Simulation summary

We ran HSE06+D3(BJ) on an S vacancy with added H near the interface of h-BN on monolayer MoS2 (1.5 Å into the monolayer MoS2 from interface 1) (remark: one site in one model; the defect moves or rebonds away from this site; includes a wider rearrangement of the stack; not checked against measurements) and found that its energy gain on capture of a free H atom (positive if bound) without change of the charge state +1 is 3.49 eV, its energy gain on capture of a free H atom (positive if bound) without change of the charge state 0 is 2.81 eV, its H binding energy vs. the free atom, positive when bound, E_F at the 1L-MoS2 VBM is 3.49 eV and its E_b relative to an isolated H atom (positive if bound), E_F at midgap of monolayer MoS2 is 2.81 eV.
We ran r2SCAN on O vacancy with added H near the amorphous HfO2/amorphous SiO2 interface (2.7 Å into the amorphous HfO2 from interface 1) (remark: one site in one model; includes a wider rearrangement of the stack; a lower structure may be missing; not checked against measurements) and found that its detachment energy of hydrogen as a free atom when the Fermi level lies at midgap of amorphous HfO2 is 2.56 eV.